VRe4N3 in P-6m2 by r2SCAN => G 235 GPa, Young's modulus 591 GPa